First-principles data

According to RPA, on RPBE's structures, monoclinic Ti6N5(021) surface (C2/m) has an adsorption energy of CO in the RPA of -1.75 eV.